* Ca2MnSnCl8 (P2/m): r2SCAN+U+rVV10 magnetic moment 0.00 Bohr magnetons per atom
* NaScTe4 (P4/nbm): r2SCAN+rVV10 Fermi-level DOS including spin-orbit effects 0.10 per eV per atom
* GaSbCl6 (P21/c): r2SCAN+rVV10 [101] hole mass 2.8 mₑ, hole effective mass along b 4.3 mₑ, hole effective mass at 15° from [10−1] 10 mₑ
* Sc3Co2Pt (P4/mmm): r2SCAN K_0 117 GPa